r2SCAN+rVV10 run on FrAgNpSe3 in Cmcm finished: electron mass (along c) = 2.6 m_e, electron mass (along a) = 4.2 m_e
DFT (r2SCAN) run on Ho2O2Se in P-3m1 finished: mean Bader charge (Ho) = 2.09 e, mean Bader charge (O) = -1.42 e, mean Bader charge (Se) = -1.34 e